formula  space group  case  method  remark  result
MgIr2Zn6  -  (11-20) film, about 7 Å thick ({10-10} on the underlying hexagonal axes), with In for the outermost Zn  HSE06  -  vacuum work function 4.2 eV
Mg4ZnSn3  P4/mmm  (110) surface, 11.3 Å film  N12  -  vacuum work function 3.6 eV
ScFeIrRh  F-43m  -  BLYP  -  magnetic moment 1.1 μB per atom
AgZn2GaSe4  I-42m  Ga-site Pb (Pb_Ga), 1 in every 4 substituted  HSE06  -  calculated widest gap in the density of states around EF 0.740 eV; calculated E_LUMO − E_HOMO 0.000 eV
Mg2PtS4  Imma  -  r2SCAN  doubtful: the gap is so narrow that the bands may be inverted  average electron effective mass 0.38 mₑ
NbAu2  I4/mmm  -  PET-OMat-S (machine-learned potential)  -  bulk modulus 149 GPa
In3Ga4AlAs8  Cm  neutral In-site vacancy (V_In) (site 2 of 3), 32-atom cell, chemical potentials of the pure elements  r2SCAN  doubtful  defect formation energy 3.5 eV
(001) SrNi2In2 surface  C2/m  9.6-Å-thick slab  r2SCAN+rVV10  -  vacuum work function 4.1 eV